Simulation summary

## lanthanum monosilicate (No. 15)
hybrid DFT (HSE06) results
theoretical Eg (direct): 6.37 eV

## Ge2Te3 (No. 12), temperature: 300
r²SCAN+rVV10 results
lattice thermal conductivity κL in the c direction at 300 K from the phonon BTE with the r2SCAN functional: 0.34 W m-1 K-1

## Zr7N8 (No. 2)
r²SCAN+rVV10 results
density: 6.61 g/cc
energy relative to competing phases: 6 meV per atom
atomisation energy per atom: 7.30 eV per atom
D(EF): 0.23 per eV per atom

## HfRb2Te3O12 (No. 166)
DFT (r2SCAN) results
bulk modulus K: 119 GPa

## epsilon-oxovanadium(V) phosphate (No. 9)
DFT (r2SCAN) results
theoretical Eg (direct): 2.06 eV

## TmCrO4 (I41/amd)
r²SCAN+U results
bulk modulus K: 151 GPa

## WMnYRbO6 (No. 4)
PBEsol+DMFT at 600 K with no U on the anions, paramagnetic, at long wavelengths results
long-wavelength refractive index from DMFT: 2.165

## Ga3SiCN3 (No. 156)
r²SCAN+rVV10 results
density: 5.50 g/cc
energy relative to competing phases: 65 meV per atom
atomisation energy per atom: 5.12 eV per atom

## (110) ordered Hf0.5Zr0.5N surface (No. 123)
DFT (r2SCAN) results
E_surf: 1.6 J m⁻²

## (12-32) Al3AuHf2 surface (No. 166)
r²SCAN+rVV10 results
E_surf: 2.2 J m⁻²

## (100) Al2Ni6Gd3 surface (No. 229)
DFT (r2SCAN) results
E_surf: 1.6 J m⁻²

## yttrium hexaboride (No. 221)
DFT (r2SCAN) results
current spin polarisation (positive for majority spin): 0.00 %
min. plasma freq. over all directions: 5.90 eV
intraband plasma frequency maximised over crystal directions: 5.90 eV
resistivity–mean free path product: 15.7 10⁻¹⁶ Ω m²
(ρλ)_min (best transport axis): 15.7 10⁻¹⁶ Ω m²
ρλ along the worst axis: 15.7 10⁻¹⁶ Ω m²

## Sb2TeS2 (R3m)
BSE on r²SCAN results
S K-edge linear dichroism: 0.14 Mb
BSE core-exciton binding energy of the first S K-edge peak: -1.8 eV

## GaGeI (No. 63), temperature: 300, grain: 20, mass of: I, mass: 300.0
Boltzmann equation in r²SCAN+rVV10, with I's mass set to 300 results
average lattice thermal conductivity at 300 K (BTE, r2SCAN) with the atomic mass of one element changed: 4.84 W m-1 K-1
largest principal value of the r2SCAN BTE lattice thermal conductivity tensor at 300 K with the mass of one element artificially altered: 8.85 W m-1 K-1
lattice thermal conductivity along the least conductive direction at 300 K (BTE, r2SCAN, one element's atomic mass modified): 0.57 W m-1 K-1
lattice thermal conductivity anisotropy κ_max/κ_min at 300 K with one element's mass changed (BTE, r2SCAN): 15.65
mean phonon thermal conductivity of the isotopically pure crystal at 300 K from the Boltzmann transport equation in r2SCAN, with the mass of one element altered: 4.93 W m-1 K-1
average phonon linewidth-to-frequency ratio at 300 K from the r2SCAN Boltzmann transport equation with the mass of one element modified: 1.27 %

## Ba2Nb5O9 (P4/mmm)
r²SCAN, intrinsic part, bands filled at 300 K results
r²SCAN intrinsic SHC for a spin current polarized along its flow direction: 14 ħ/e S/cm
spin Hall conductivity σSH from the r2SCAN meta-GGA: -7 ħ/e S/cm

## Hf4ZnN2 (Cmcm), (001) surface
r²SCAN+rVV10 results
E_surf: 2.6 J m⁻²

## CdI2-type silicon(IV) sulfide, temperature: 300, bands: hse06, carriers: holes, doping: 19
strained cells' levels (r²SCAN, without spin-orbit coupling) results
valence-band deformation potential: 4.1 eV

## PtGeSe (No. 29)
hybrid DFT (HSE06) results
theoretical Eg (direct): 1.54 eV

## B4C (Cm)
G0W0 from r²SCAN results
G0W0 onset of fast impact ionisation for electrons: 7.44 eV
theoretical G0W0 quasiparticle gap used in the ionisation rate calculation: 4.04 eV
onset of fast hole impact ionization (II) in one-shot GW: 6.7 eV
one-shot GW lifetime of electrons 15 eV above the bottom of the conduction band: 1.00 fs
observed: B4C (icosahedral, R-3m): band gap 2.0 eV

## ordered NbW0.5Mo0.5 (No. 225)
DFT (r2SCAN) results
heat of formation: -0.1 eV per atom

## Mo3MgK4O12 (No. 2)
AMSET (on r²SCAN's bands) results
μn (photodiode): 0.2 cm2/V·s
μh (photodiode): 0.1 cm2/V·s

## Zn2SrAs2 (No. 164)
DD-RSH-CAM with spin-orbit coupling results
theoretical VBM–CBM gap: 1.2 eV

## GaZn2AgSe4 (No. 121)
a photodiode's simulation (drift-diffusion, with HSE06's gap and carriers and r²SCAN's spectrum) results
efficiency-bandwidth product: 0.00 GHz
quantum efficiency η at λ = 980 nm: 0.00 %

## CuAu-I ordered InGaAs2 (P-4m2)
strained cells' stresses (r²SCAN+rVV10) results
P-wave modulus (AMSET input): 114 GPa